Computed values

GeBiSbSe4, sheet by PET-OMAD-S (machine-learned potential) (remark: doubtful: it includes the strain energy of another functional's geometry) -> formation energy -0.3 eV per atom
monoclinic Mg3Zn3SSe5 [Cm], 1 + 1 superlattice by r2SCAN -> formation energy -1.2 eV per atom
CuPt-ordered In2AsSb [R3m] by SevenNet-0 (machine-learned potential) -> formation energy -0.2 eV per atom
tetragonal LaPd2GaSb [P4/nmm], 1 + 1 superlattice by r2SCAN (remark: doubtful: it includes the strain energy of another functional's geometry) -> formation energy -1.0 eV per atom
trigonal In2AlBN4 [P3m1], 1 + 1 superlattice by PET-OMAD-S (machine-learned potential) -> formation energy -0.3 eV per atom
monoclinic Ga3AlP2Sb2 [Cm] by PBE -> formation energy -0.2 eV per atom
rhombohedral HfSn3Se4S4 [R3m], 1 + 1 superlattice by PBEsol -> formation energy -0.6 eV per atom
orthorhombic Nb2Re [Fmmm] by PBEsol -> formation energy -0.1 eV per atom